Task: estimate the PBEsol on rescaled r2SCAN geometries result for a substrate-free layer, 1.87 nm thick, parallel to the (101) plane of copper dialuminide (CuAl₂) (I4/mcm) (slab of 30 atomic planes cleaved to leave Al 0.34 Å above the underlying Cu plane on each face, conduction along [1-1-1] at 300 K) (remark: not checked against measurements).
Answer: ballistic Landauer conductance per width 15.2 G₀/nm, Sharvin conductance per unit area 0.626 ×10¹⁵ S/m², (G_bal/A)/(G_bal/A)_bulk 0.636 and σ/σ_bulk (same constant τ) 0.398

Q: What does rev-vdW-DF2 give for the reaction chd* → cyclo[CH2CHCHCHCHCH]* + H* on Ru/Si-terminated CsCl-type RuSi(110) (chd: 1,3-cyclohexadiene) (remark: not checked against measurements)?
A: The reaction energy E_rxn, non-interacting separate adsorbates is 0.16 eV.

Task: estimate the r2SCAN+rVV10 result for the reaction C3H9Si* + H2 → C3H10Si + H* at a full inhibitor layer of (diethylamino)trimethylsilane (bound by SiMe3(NEt2) + H* → SiC3H9* + C4H11N; 2.7 per nm²) on a-Al₂O₃ slab with 7.2 surface OH per nm² (slab cell with a surface area of 1.11 nm²) (remark: one patch of a glass that a learned potential made; the slab has a lower form).
Answer: Bader partial charge on the reacting O atom in the transition-state structure -1.56 e and Bader partial charge on the reacting Si atom in the transition-state structure 2.99 e

Q: What does r²SCAN give for Si-site Cr in low quartz (silicon dioxide) (net magnetization 1 μB (q = +1), 2 μB (q = 0)) (remark: this method missed its lab check)?
A: The charge-state transition level (+/0) referenced to the VBM is 1.24 eV and the charge-state transition level (+/0) under the CBM is 5.37 eV.

Task: estimate the r²SCAN result for the vacancy-Hf pair (V_O–Hf_In) in indium gallium zinc oxide (InGaZnO₄) (P2/m) (ordered cations, In site: 6 O, ⟨d⟩ = 2.19 Å, O site: 1 Ga + 3 In, ⟨d⟩ = 2.15 Å, M = 1 μB (q = +2) and 0 μB (q = +1), metastable state for q = +1) (remark: one charge is never the lowest (negative U); the pair isn't bound at some charges; such energies were too low in their lab check).
Answer: E_abs for electron photoemission to the conduction band from q = +1 (vertical) 1.13 eV and Eem for hole capture at q = +1 (vertical, if radiative) 0.66 eV

Task: estimate the r²SCAN result for aluminum on the gallium site near the interface of a-Al₂O₃ on a-InGa₃Zn₂O₈ (within non-crystalline InGa₃Zn₂O₈, 0.3 Å from interface no. 1) (remark: one site in one model; shallow levels aren't counted).
Answer: only stable charge state within the gap of amorphous InGa₃Zn₂O₈ 0.00 e

Task: estimate the ωB97X-D3(BJ) result for gaseous Ge(CH2tBu)Cl3⁻ (doublet, anion of: trichloro(neopentyl)germane).
Answer: distance between the central Ge atom and a coordinating C atom 1.985 angstrom, shortest distance from the central germanium atom to a ligand chlorine atom 2.225 angstrom, maximum centre-to-ligand Ge–Cl distance 2.390 angstrom, smallest ∠(C–Ge–Cl) 99 °, maximum C-Ge-Cl angle 100 ° and smallest chlorine–germanium–chlorine angle 97 °

Q: What does ωB97M-V//ωB97X-D3(BJ) give for the reaction InF₂(OH)⁺(g) → InF₂(g) + OH⁺(g) (remark: not checked against measurements)?
A: The dissociation energy (T = 0 K) is 5.22 eV.

Q: What does one-shot HSE06 on r2SCAN+rVV10 orbitals and geometries give for an unsupported 6-cation-layer HfO₂ (001) slab cleaved from the monoclinic P21/c phase (under -1.5% biaxial strain, clean surfaces) (remark: not checked against measurements)?
A: The surface energy γ (mean of both faces, relative to the equally strained crystal) is 1.5 J m⁻², the energy relative to the unstrained bulk monoclinic (P21/c) phase is 434.4 meV per cation and the relative energy of the identically strained bulk counterpart (unstrained monoclinic P21/c bulk taken as zero) is 22.1 meV per cation.

Task: estimate the HSE06 result for the Sn-Pt pair (Sn_Si–Pt_Si) in elemental silicon (Si) (net magnetization 0 μB (q = 0), 1 μB (q = -1)) (remark: the spin is unsure; such values missed their lab check).
Answer: spectral width of the emission at T = 0 K (h⁺ capture, initial q = -1) 0.11 eV

Q: What does ωB97M-V//ωB97X-D3(BJ) give for the gas-phase dissociative electron attachment e⁻ + TaCl5(C2H4) → TaCl5⁻ + C2H4 (remark: not checked against measurements)?
A: The thermochemical threshold Eth(0 K) is -2.42 eV.

Task: estimate the RPBE result for H at the coincidence-type interphase boundary between (111)-oriented Cu and (0001)-oriented, Ta-terminated trigonal Ta₂N (areal solute density 1/0.72 nm⁻², commensurate 13:9 surface cells, θ = 13.9°, ε(Ta₂N) = -1.2%, -1.2%) (remark: the same calculation in r2SCAN missed its lab check; an idealized interface, with no sites tried inside the Ta2N; the conductor would break within itself first).
Answer: change in ideal work of separation per segregant atom, Rice-Wang thermodynamic model, segregant on the Cu fracture surface (negative if embrittling) -0.13 eV

Q: What does r2SCAN+rVV10 give for a loss peak (mostly the symmetric C-H stretch of CH3 bonded to Si) in the infrared difference spectrum (after less before, reacting groups only, field normal to the surface, 20 cm-1 line width) of the step Cl* + SiMe3* → SiMe3Cl (earlier: SiMe3Cl dissociates at its bond to Cl) on Ru(0001) (clean) (A_cell = 1.0 nm²) (remark: not checked against measurements; the product may have lower forms)?
A: The loss of infrared intensity per cell, expressed as that of a single line of equal height is 6.1 km/mol.

Task: estimate the B3LYP-D4/C-PCM result for the intermediate in the aqueous cleavage of the Zr-N bond of ZrF3-NHZr(OH)3 (a cluster model of the oxidised surface of a nitride of Zr) by HF with H3O⁺ (3 further explicit waters, etchant at 1 mol/L, its parts already together, a path on which the metal first binds the new group; at this point: with the bond whole and a new group other than water on the metal).
Answer: zirconium–nitrogen separation along the bond to the leaving group 2.308 angstrom, zirconium–oxygen distance in the new bond 2.267 angstrom and ∠(new ligand–central atom–leaving group) 93 °

Q: What does harmonic transition-state theory on optB88-vdW//rev-vdW-DF2 give for the reaction CH2NH* → CH2* + NH* on Mo(321) (remark: the same calculation in rev-vdW-DF2 missed its lab check on barriers)?
A: The log10 of the forward rate coefficient in s⁻¹ at 200 °C is 6.8, the log10 of the forward rate coefficient in s⁻¹ at 300 °C is 8.0, the log10 of the forward rate coefficient in s⁻¹ at 400 °C is 8.8, the log10 of the reverse rate constant in s⁻¹ at 300 °C, per site at unit coverages is -0.2 and the log10 of the fraction of gas-phase collisions with the surface that lead to reaction at 300 °C is 0.0.

Q: What does HSE06 (partly with r2SCAN force constants) + T-matrix and Boltzmann transport give for C on Al's site in wurtzite AlN (P63mc) (charge +1, no free-carrier scattering, averaged over directions) (remark: the same calculation in r2SCAN missed its lab check on dopants that give free carriers; the defect's scattering is probably a little low)?
A: The lattice thermal conductivity κL (300 K, 1e17 defects/cm³) is 340 W/(m K), the lattice component of the thermal conductivity at 300 K with 1 × 10¹⁸ defects per cm³ is 338 W/(m K), the κ_lat(300 K) at a defect concentration of 1×10¹⁹ cm⁻³ is 322 W/(m K), the 300 K lattice thermal conductivity at a defect density of 1E20 cm-3 is 240 W/(m K) and the phonon thermal conductivity at 300 K and a defect density of 1 × 10²¹ cm⁻³ is 119 W/(m K).

Task: estimate the RPBE//rev-vdW-DF2 result for I-adsorbed δ-Ni₂Si(100) (Ni termination, axis order b < a < c) (lateral cell area: 1.05 nm²) (remark: not checked against measurements).
Answer: adlayer formation energy per adsorbate at 6.7/nm², with gas-phase I2 as the reference state -0.88 eV and adlayer formation energy per adsorbate at 7.6/nm², with gas-phase I2 as the reference state -0.81 eV

Task: estimate the rev-vdW-DF2 on r2SCAN+rVV10 geometries result for one Xe atom in amorphous Si₃₆N₂₂C₂₈H₅₄ (SiCN:H, [H] = 39 at.%) (guest in the most stable position of one cell, its centre 2.06 Å from the nearest atom of the empty glass, nearest guest–host pair Xe–H at 2.90 Å) (remark: not checked against measurements; the glass is a bond-switching model).
Answer: ΔE_sol (free gas → dissolved state, negative if exothermic) -0.04 eV

Task: estimate the HSE06 on r2SCAN geometries result for an O atom (neighbours Ga at 1.87 Å (which has 5 O), Zn at 1.92 Å (4 O), In at 2.04 Å (5 O); 2.71 Å from the defect) at an O vacancy (charge 0; the missing O was bonded to 1 In and 2 Ga; nearest metals In at 1.6 Å, Ga at 1.7 Å, Ga at 2.1 Å, Ga at 3.5 Å and Ga at 3.7 Å) in In-Ga-Zn oxide (amorphous, 1:2:1 metal atomic ratio) (remark: such values missed their lab check; a learned potential made the glass).
Answer: ¹⁷O C_Q 5.46 MHz and asymmetry parameter η of the electric field gradient tensor 0.61

Q: What does rev-vdW-DF2//r2SCAN+rVV10 give for the reaction Si3H8(g) + H* → SiH3* + Si2H6(g) (exchange with a surface group; the molecule's Si atom gives one of its own H atoms to the leaving group, and takes the surface's) at a surface Ge atom next to Ge on (2×1) phase of H-covered Si(001) (lateral cell area of 2.36 nm²) (remark: not checked against measurements)?
A: The energy barrier measured from the adsorbed state is 1.74 eV, the relative energy of the transition state (zero = separated reactants) is 1.30 eV, the reverse activation barrier measured from the adsorbed final state is 1.92 eV and the overall reaction barrier, maximum energy rise from any state to a subsequent state, including product desorption is 1.74 eV.

Task: estimate the PBEsol on HSE06 geometries result for the model's 2 O atoms bonded to two Si and one Hf in the amorphous SiO2 in a stack of monoclinic HfO₂(001)/amorphous SiO₂ stack (remark: atoms' shifts narrowly missed their lab check; one small model of the interface; includes this model's interface dipole).
Answer: mean initial-state O 1s binding-energy shift (relative to the mean line inside the monoclinic HfO2) 1.11 eV, lowest initial-state O 1s binding-energy shift (relative to the mean line inside the monoclinic HfO2) 1.03 eV and highest initial-state O 1s binding-energy shift (relative to the mean line inside the monoclinic HfO2) 1.18 eV

Task: estimate the PBE0-D3(BJ) result for the gas-phase reaction CH3CCN(CH3)CH3 → CH3CCNCH3 + CH3.
Answer: 298 K enthalpy of reaction 258.6 kJ mol⁻¹ and ΔS_rxn (298 K, 1 bar) 176 J/(mol K)

Q: What does rev-vdW-DF2 give for trizinc dinitride (Zn₃N₂) (Ia-3)?
A: The volume per atom is 12 Å³ per atom.

Task: estimate the one-shot HSE06 on r2SCAN+rVV10 orbitals and geometries result for a free-standing (011) film of 8 cation layers cut from polar orthorhombic (Pca21) Hf0.5Zr0.5O2 (polar axis c, Hf and Zr in alternate planes, at +1.5% biaxial strain, with 1 × (OH⁻ added on the positive face and H⁺ added on the negative face) per 39 Å² cell) (remark: not checked against measurements; sensitive to the arrangement of H; the k-mesh can miss a band edge).
Answer: χ (bulk CBM, P⁺ surface) 2.35 eV and electron affinity χ of the negatively poled surface, referenced to the bulk conduction band minimum 0.90 eV